Computed values

## Nb2V2C3 in C2/m
TASK results
density of states within about 0.4 eV of the Fermi energy: 0.465 states/eV per atom

## La4SiAs2Se in P2/m, #10, substitutional Sb impurity at the Si site (Sb_{Si}), on 1 of 4 sublattice sites
DFT-PBEsol results
energy of substitution: -1.4 eV

## Rh3CoNi12 in P4/mmm, #123, substitutional Pt impurity at the Ni site (Pt_{Ni}) (site 2 of 5), 8.33% Pt doping
HISS results
density of states within about 0.4 eV of the Fermi energy: 0.312 states/eV per atom
spin polarization near E_F: -30.24 %
total spin moment m_s of the cell: 16.16 Bohr magnetons
maximum local spin moment: 1.996 Bohr magnetons

## Sc2Hf2N3 in P-1, #2, neutral C at an interstitial site (C_{i}), 28-atom simulation cell
DFT (r2SCAN) results
density of states within about 0.4 eV of the Fermi energy: 0.276 states/eV per atom